r²SCAN predicts that W3GeSi5 (space group No. 8) (+3% axial strain along [010] at fixed cross-section) has an energy relative to the unstrained structure of 16.94 meV atom⁻¹ and a uniaxial stress σ (positive in tension) of 12.87 GPa.

GGA-PBEsol predicts that Si3GeN4SeO (space group P1) (+0.75% biaxial strain in the (100) plane) has an energy relative to the unstrained structure of 1.454 meV atom⁻¹ and a mean in-plane stress σ∥ (positive = tensile) of 2.366 GPa.